DFT results

[r²SCAN] SnZnCu2Te2Se2 (space group C2): B0 = 57 GPa
[r²SCAN+rVV10] ZrAsTe (space group Immm): B0 = 71 GPa
[r²SCAN] ordered FeGa0.2Al0.8 (space group Pmmm): B0 = 138 GPa
[PBEsol] beta-NaFeO2-type ZnGeN2: B0 = 180 GPa
[r²SCAN+rVV10] InSc3S6 (space group Fdd2): B0 = 61 GPa
[r²SCAN] chalcopyrite AlAgSe2: B0 = 59 GPa
[r²SCAN] PdNi2Si4 (space group R-3m): B0 = 170 GPa
[r²SCAN] OsMoTa2 (space group Fm-3m): B0 = 280 GPa
[r²SCAN] epsilon-NiIn (space group P6/mmm): B0 = 118 GPa
[r²SCAN] MnZr2N3 (space group Immm): B0 = 249 GPa
[r²SCAN+rVV10] Bi4In4AcSr (space group P-3m1): B0 = 33 GPa
[r²SCAN] Al2GeSe (space group I-42d): B0 = 63 GPa
[r²SCAN] yavapaiite-type BaSnP2O8: B0 = 68 GPa
[r²SCAN+rVV10] chalcopyrite Ga0.5Al0.5N: B0 = 206 GPa
[r²SCAN] CoCa16Si7O32 (space group P1): B0 = 108 GPa
[r²SCAN] VCo4Ga3 (space group I4/mmm): B0 = 187 GPa